Calculated properties

Q: What does LAK on r2SCAN geometries give for an O atom (neighbours Zn at 1.96 Å (which has 4 O), In at 2.15 Å (5 O), In at 2.16 Å (5 O), Zn at 2.36 Å (6 O); H at 2.26 Å; 2.26 Å from the defect) at interstitial H (charge 0; as H on metal; nearest metals Zn at 1.7 Å, Zn at 1.8 Å, In at 2.4 Å, Zn at 2.5 Å and In at 3.2 Å) in amorphous InGaZnO$_4$ (remark: a learned potential made the glass; this form is never the stable one in HSE06)?
A: The isotropic ¹⁷O hyperfine coupling is -47.0 MHz, the principal ¹⁷O hyperfine value (smallest in size) is -17.0 MHz, the principal ¹⁷O hyperfine value (middle in size) is -18.0 MHz and the principal ¹⁷O hyperfine value (largest in size) is -107 MHz.

Task: estimate the PBE0-D3(BJ) result for the gas-phase reaction ZrCp2Cl2 + H2O → ZrCpCl2(OH) + CpH.
Answer: magnitude of the transition state's imaginary frequency 1106 cm-1, O-H distance in the transition state (breaking bond) 1.302 Å, Zr-C distance in the transition state (breaking bond) 3.728 Å, C-H distance in the transition state (forming bond) 1.342 Å and Zr-O distance in the transition state (forming bond) 2.077 Å

Q: What does r2SCAN+rVV10//rev-vdW-DF2 give for splitting of CH$_3$CCHCCH$_3$* into CH$_3$CCH* + CH$_3$C* on the mixed aluminum/nickel-terminated NiAl(110) surface (remark: the same calculation in rev-vdW-DF2 missed its lab check)?
A: The activation barrier from the adsorbed reactant is 0.77 eV.

Task: estimate the rev-vdW-DF2 result for Mo(CH$_2$CCH$_2$)* → Mo* + CH$_2$CCH$_2$* on the Mo(321) surface (remark: this method puts whole depositions too far uphill).
Answer: reaction energy (each species adsorbed separately) 0.01 eV

Task: estimate the DD-r2SCAN result for a substitutional Nb impurity at the Si site in zinc-blende Si$_{0.5}$Ge$_{0.5}$ (space group F-43m) (alloy with ordered site occupancy, spin-only moment 1 μ_B at charge state 0, 2 μ_B at charge state -1) (remark: such values missed their lab check).
Answer: relaxation energy (charge 0, from the geometry of charge -1) 0.03 eV, Huang Rhys factor (charge 0, from the geometry of charge -1) 1.5, effective phonon energy (charge 0, along the 0/-1 configuration coordinate) 20 meV, relaxation energy (charge -1, from the geometry of charge 0) 0.03 eV, Huang Rhys factor (charge -1, from the geometry of charge 0) 1.6 and effective phonon energy (charge -1, along the 0/-1 configuration coordinate) 20 meV

Q: What does r2SCAN give for the substitutional-interstitial Ti-B pair (Ti on the Cu site) in copper (space group Fm-3m) (108-atom host supercell) (remark: not checked against measurements; the lone B has another site of nearly the same energy)?
A: The binding energy (of the most stable configuration found, positive if they attract) is 0.267 eV.

Task: estimate the RPBE on rescaled rev-vdW-DF2 geometries result for Sb in place of one Co atom 0.1 Å below the Co/Si-terminated CoSi(100) surface (Sb relaxes off the site) (remark: the same calculation in rev-vdW-DF2 missed its lab check on pure metals; metastable, as the impurity lies lower away from the site; reference state: metastable, as a structure with a displaced host atom lies over 1 eV lower).
Answer: segregation energy (from the like site 4.3 Å deep, negative if this site is favored) -5.04 eV

Q: What does HSE06 give for tetragonal (P42/nmc) HfO2 with Si on 3.12% of the cation sites and Sn on 3.12% of the cation sites (stress-free, one quasi-random Hf30SiSnO64 cell) (remark: not checked against measurements; the tetragonal cell is distorted, and is tetragonal only on average)?
A: The computed band gap (counting any defect levels) is 5.81 eV.

Task: estimate the ωB97M-V/SMD//B3LYP-D4 result for the first transition state in the aqueous cleavage of the Si-O bond of Si(OH)3-OZr(OH)3 (a cluster model of a silicate of Zr) by H3PO4 (3 further explicit waters, etchant at 1 mol/L, associative path; at this point: Si-O forms).
Answer: Si-O Wiberg bond order (bond to the leaving group) 0.62, intrinsic atomic orbital charge on the central Si 1.89 e, intrinsic atomic orbital charge on the leaving O -0.86 e and Si-O Wiberg bond order (forming bond) 0.27

Q: What does HSE06 give for a substitutional Ge impurity at the Al site in sapphire (aluminum oxide) (charge -2, spin 1/2, about C3 symmetry, nucleus: Al with 6 O at 1.78 to 2.00 Å, 4.04 Å from the atom with the most spin, mean of 3 alike) (remark: this charge is never the stable one)?
A: The quadrupole coupling eQVzz/h of ²⁷Al is -6.47 MHz, the field-gradient asymmetry η is 0.49, the net spin on the atom (in its Voronoi cell) is 0.001 electrons and the net p spin on the atom (in its PAW sphere) is 0.001 electrons.

Task: estimate the ωB97M(2) with measured sublimation enthalpies and rev-vdW-DF2's formation energy of the solid result for the reaction Ni(iPr-amd)2(g) + 2 SiH3N(CH3)2(g) → NiSi2(s) + 2 CH3CH(CH3)NC(CH3)NC(CH3)CH3(g) + 2 CH3NCH2(g) + 5 H2(g) (iPr-amd: N,N'-diisopropylacetamidinate) (remark: the same calculation in ωB97M-V missed its lab check).
Answer: reaction enthalpy at 298 K 2.31 eV

Q: What does r2SCAN+rVV10 give for a supported W_6 cluster on 1L HfS$_2$ (1T polytype) (remark: this method missed its lab check; reactions weren't searched for, so a lower one may exist)?
A: The energy of a form that breaks surface bonds, relative to the lowest intact form is -1.66 eV.